formula, case, functional, remark, result
otherwise H-covered Si(001)-2×1, "reaction PH3(g) → PH2* + H* (dissociative adsorption) at neighbouring atoms of two dimers in one row (bare Si and bare Si), 2.36 nm² cell", RPBE//r2SCAN+rVV10, r2SCAN+rVV10 missed its lab check on barriers, "surface reaction barrier from the adsorbed reactant, E_act 0.07 eV; E_TS relative to separated reactants -0.54 eV; reverse barrier height E_b,rev 1.61 eV"
bare wurtzite ZnO(10-10), "etch step CH3F(g) → CH3 (on 1 O) + F (on 2 Zn) (CH3F breaking its C-F bond), 1.34 nm² cell", RPBE//r2SCAN+rVV10, not checked against measurements, E(TS) − E(adsorbed reactants) 1.72 eV; TS energy relative to isolated reactants 1.69 eV; back-reaction barrier 2.53 eV
clean W(110), "reaction [C4H9O3P]H* + HfCp2Me2 → [C4H9O3P]Hf(C5H5)2Me* + CH4 (HfCp2Me2 = bis(cyclopentadienyl)dimethylhafnium) at a full inhibitor layer of butylphosphonic acid (bound by BuPO3H2 → PC4H10O3* + ½ H2; 5.4 per nm²), less one molecule per cell,, 1.48 nm² periodic slab model", rev-vdW-DF2//r2SCAN+rVV10, not checked against measurements; its electronic state is in doubt; the reference layer relaxed to a lower form, "E_TS − E_IS, with the adsorbed state as initial state (IS) 2.16 eV"
non-crystalline HfO2 with 6.7 surface OH groups per square nanometer, "reaction pyrrole → NC4H4* + H* (by N-H scission), 1.19 nm² periodic slab model", HSE06-D3(BJ)//r2SCAN+rVV10, "r2SCAN+rVV10 missed its lab check on barriers; a higher saddle may lie on the way; an approximate top, which may be no true saddle; one patch of a glass that a learned potential made", "E_TS − E_IS, with the adsorbed state as initial state (IS) 0.58 eV; E_TS relative to the separated reactants -0.38 eV"
"clean GaN(10-10), with one In atom in the nearest like top site that isn't bonded to the site", "reaction NH3(g) → NH2* + H* (dissociative adsorption; NH2 goes to the Ga atom and H to the N atom) at two bonded surface atoms (bare Ga and bare N), 1.32 nm² cell", r2SCAN+rVV10, this method missed its lab check on barriers; the adsorbed state is at another site, "surface reaction barrier from the adsorbed reactant, E_act 0.93 eV"
clean InP(001)-2×4 with mixed dimers, "reaction H2O(g) → OH* + H* (dissociative adsorption; OH goes to the In atom and H to the P atom) at the two atoms of one dimer (bare In and bare P), 2.77 nm² cell", ωB97M-V//r2SCAN+rVV10, r2SCAN+rVV10 missed its lab check on barriers, "surface reaction barrier from the adsorbed reactant, E_act 1.06 eV; E_TS relative to separated reactants 0.47 eV; reverse barrier height E_b,rev 0.91 eV"
amorphous SiO2 with 4.1 OH per nm², "reaction OH* + OctPO3H2 → C8H18O3P* + H2O (OctPO3H2 = octylphosphonic acid), 2.90 nm² cell", r2SCAN+rVV10, this method missed its lab check on barriers; one patch of a glass that a learned potential made; the slab has a lower form, "E_TS − E_IS, with the adsorbed state as initial state (IS) 0.95 eV; E_TS relative to the separated reactants -0.85 eV"
4H-SiC(000-1) with bilayer-height steps and H termination away from the reaction site, "reaction H2(g) + Cl* → H* + HCl(g) (exchange with a surface group; the two bonds swap partners) at a surface Si atom at a step's edge, H bonded to a neighbouring Si, A = 2.62 nm² per cell", RPBE//r2SCAN+rVV10, not checked against measurements, "surface reaction barrier from the adsorbed reactant, E_act 2.44 eV; E_TS relative to separated reactants 2.46 eV; activation energy of the reverse reaction starting from the adsorbed products 1.82 eV"
"ZrO2(-111) (monoclinic phase, bare surface)", "etch step *Zr + *OH + HCl(g) → *Zr-Cl + H2O(g) (HCl turning OH into H2O; once the site has reacted with 1 HCl), in-plane supercell area: 1.33 nm2", RPBE//r2SCAN+rVV10, not checked against measurements, "forward activation barrier starting from the adsorbed reactant 0.05 eV; transition state energy with respect to the separated reactants 0.08 eV; E_a,rev (from the adsorbed products) 0.37 eV"
non-crystalline Ta2O5 with 4.7 surface OH groups per square nanometer, "reaction Hf(NO3)4 → Hf(NO3)3* + NO3* (with one of the surface's OH pulled off it and onto the Hf), 1.27 nm² periodic slab model", HSE06-D3(BJ)//r2SCAN+rVV10, r2SCAN+rVV10 missed its lab check on barriers; one patch of a glass that a learned potential made; the slab has a lower form, "E_TS − E_IS, with the adsorbed state as initial state (IS) 1.42 eV; E_TS relative to the separated reactants -1.07 eV"
"Si0.5Ge0.5(100)-(2×1), with one Cl on each dimer atom", "etch step (*Si)SiCl3 → *SiCl + SiCl2(g) (SiCl2 leaving; once the site has reacted with 2 Cl2), 1.22 nm² cell", RPBE//r2SCAN+rVV10, r2SCAN+rVV10 missed its lab check on barriers; includes the strain of a crowded layer; one random arrangement of the alloy, "reaction barrier 0.52 eV; E_a,rev (from the adsorbed products) 0.50 eV"
"hydroxylated anatase TiO2(001), with 4.7 terminal OH per nm²", "reaction O-Ti(OiPr)3* + H2O → O-Ti(OH)(OiPr)2* + iPrOH (co-reactant's ligand exchange; following O-H* + Ti(OiPr)4 → O-Ti(OiPr)3* + iPrOH; the grafted Ti is bonded to one O and one OH of the surface), 1.28 nm² cell", RPBE//r2SCAN+rVV10, r2SCAN+rVV10 missed its lab check on barriers; a higher saddle may lie on the way; a lower path may exist; other bonds change too; the saddle covers only a later part of the step, "surface reaction barrier from the adsorbed reactant, E_act 0.45 eV; E_TS relative to separated reactants 0.19 eV; activation energy of the reverse reaction starting from the adsorbed products 0.10 eV; maximum uphill energy along the full pathway through desorption, from any state to any later one 0.45 eV"
bare TiN(100) surface, "reaction Mo(PhEt)2 → Mo(PhEt)* + PhEt* (Mo(PhEt)2 = bis(ethylbenzene)molybdenum) at a full inhibitor layer of aniline (bound by aniline → C6H6N* + ½ H2; 4.5 per nm²), less one molecule per cell,, 1.78 nm² periodic slab model", r2SCAN+rVV10, "not checked against measurements; from a constrained structure, not a true saddle", "E_TS − E_IS, with the adsorbed state as initial state (IS) 5.29 eV"
bare AlN(11-20), "reaction Ga (adatom) + Al (top layer) → Ga (top layer) + Al (adatom) (an adatom's exchange into the top layer), 1.07 nm² simulation cell", r2SCAN+rVV10, not checked against measurements, "energy barrier 2.80 eV; reverse barrier height E_b,rev 1.02 eV"
amorphous Si2N2O, "reaction Si-O + NH3 → Si-NH2 + H-O of one molecule with one Si-O bond, at one 1.61 Å bond picked as typical, with the attacked Si bonded to 1 O and 3 N, and the leaving O to 2 Si at an angle of 163° to the bond", r2SCAN on r2SCAN+rVV10 geometries, "barely checked against measurements; a learned potential made the glass; other bonds change too; probably about 0.2 eV too low, to judge by coupled cluster on molecules; the highest of 2 saddles; includes the molecule's move from another atom, where it may react more easily; a higher saddle may lie on the way", ΔE‡ relative to the molecule's lowest minimum beside the bond 3.65 eV
AlN(0001) with 3/4 ML NH2 and 1/4 ML NH3 on the top-layer Al atoms, "reaction N-H* + Hf(NO3)4 → N-Hf(NO3)3* + HNO3, 1.00 nm² periodic slab model", HSE06-D3(BJ)//r2SCAN+rVV10, r2SCAN+rVV10 missed its lab check on barriers; a higher saddle may lie on the way; the adsorbed molecule has a nearly broken bond; the polar slab has an unscreened field, "E_TS − E_IS, with the adsorbed state as initial state (IS) 2.10 eV"